tetragonal TiMgNa2S4 in I-4
functional: r²SCAN
magnetic moment: 0.00 Bohr magnetons per atom

Cs2SrCl4 in I4/mmm
functional: r2SCAN+rVV10
magnetic moment: 0.00 Bohr magnetons per atom

Lu2TeS2 in R-3m
functional: r²SCAN
magnetic moment: 0.00 Bohr magnetons per atom

hexagonal SnAg3 in P63/mmc
functional: r²SCAN
magnetic moment: 0.00 Bohr magnetons per atom

tetragonal ZrHg2Cl5 in I4/m
functional: r2SCAN+D4
magnetic moment: 0.00 Bohr magnetons per atom

Rb2NaGaF6 in Fm-3m
functional: r²SCAN
magnetic moment: 0.00 Bohr magnetons per atom

tetragonal AlLi3P2 in P-4m2
functional: r2SCAN+rVV10
magnetic moment: 0.00 Bohr magnetons per atom

MoAl12 in Im-3
functional: r²SCAN
magnetic moment: 0.00 Bohr magnetons per atom

monoclinic Se in C2/m
functional: rev-vdW-DF2
magnetic moment: 0.00 Bohr magnetons per atom

rhombohedral Cu3Na2KAs2 in R-3m
functional: r²SCAN
magnetic moment: 0.00 Bohr magnetons per atom

monoclinic W3Y2Rb2O13 in C2/c
functional: r²SCAN
magnetic moment: 0.00 Bohr magnetons per atom

NaTaTe2 in P21/m
functional: r2SCAN+rVV10
magnetic moment: 0.00 Bohr magnetons per atom

hexagonal AlZnMg in P-62m
functional: r²SCAN
magnetic moment: 0.00 Bohr magnetons per atom

t-SnBaF4
functional: HSE
magnetic moment: 0.00 Bohr magnetons per atom

trigonal Ti2MgLiN in P3m1
functional: GGA-PBEsol
magnetic moment: 0.00 Bohr magnetons per atom

rhombohedral Sc3B4 in R-3m
functional: DFT-LDA
magnetic moment: 0.00 Bohr magnetons per atom